Q: What does r²SCAN+rVV10 give for Ti6CuRu2Zn3 in Cmmm?
A: The electronic DOS in a window of about ±0.4 eV centered on the Fermi energy is 0.670 states/eV per atom and the mixing energy relative to Ti2RuZn and Ti2CuZn in the P4/mmm structure is 10.02 meV atom⁻¹.

Q: What does rMS-RPBEl give for LaCuAl2Ga in I4mm, #107 (+3% equibiaxial strain in (001), other strain components zero)?
A: The electronic DOS in a window of about ±0.2 eV centered on the Fermi energy is 0.302 states/eV per atom, the ΔE vs. the undeformed cell is 17.99 meV atom⁻¹ and the half-trace of the in-plane stress tensor (compression negative) is 4.778 GPa.